Computed values

scheelite-type CaMoO4 (space group I41/a, #88), ion: H, by: interstitial, directions: 1 by r2SCAN+U (on a learned potential's structures, which DFT didn't relax again where its forces were small, with any size correction from that potential's own relaxations) => interstitial H migration barrier along the lowest-energy path 0.44 eV
O4SiTi (space group Cmcm, #63), ion: H, by: interstitial, directions: 1 by r2SCAN (on a learned potential's structures, which DFT didn't relax again where its forces were small, with any size correction from that potential's own relaxations) => interstitial H migration barrier along the lowest-energy path 0.1 eV
BaMn3O14P4 (space group P21/c, #14) by r2SCAN+U (on a learned potential's structures, which DFT didn't relax again where its forces were small, with any size correction from that potential's own relaxations) => interstitial H migration barrier along the lowest-energy path 0.64 eV
AsLaO4 (space group I41/amd, #141), ion: H, by: interstitial, directions: 1 by r2SCAN (on a learned potential's structures, which DFT didn't relax again where its forces were small, with any size correction from that potential's own relaxations) => interstitial H migration barrier along the lowest-energy path 0.28 eV
CaSiO3 (space group Cmcm), ion: H, by: interstitial, directions: 1 by r2SCAN (on a learned potential's structures, which DFT didn't relax again where its forces were small, with any size correction from that potential's own relaxations) (remark: here with no correction for the supercell's size) => interstitial H migration barrier along the lowest-energy path 0.22 eV
Al2O5Ti (space group Pnma, #62), ion: H, by: interstitial, directions: 1 by r2SCAN (on a learned potential's structures, which DFT didn't relax again where its forces were small, with any size correction from that potential's own relaxations) => interstitial H migration barrier along the lowest-energy path 0.32 eV
C3Ta2Zr (space group Immm, #71), ion: H, by: interstitial, directions: 1 by r2SCAN (on a learned potential's structures, which DFT didn't relax again where its forces were small, with any size correction from that potential's own relaxations) => interstitial H migration barrier along the lowest-energy path 0.47 eV
AlGa2InO6 (space group C2/m, #12), ion: H, by: interstitial, directions: 1 by r2SCAN (on a learned potential's structures, which DFT didn't relax again where its forces were small, with any size correction from that potential's own relaxations) => interstitial H migration barrier along the lowest-energy path 0.14 eV
InAlO3 (space group C2/m), ion: H, by: interstitial, directions: 1 by r2SCAN (on a learned potential's structures, which DFT didn't relax again where its forces were small, with any size correction from that potential's own relaxations) => interstitial H migration barrier along the lowest-energy path 0.25 eV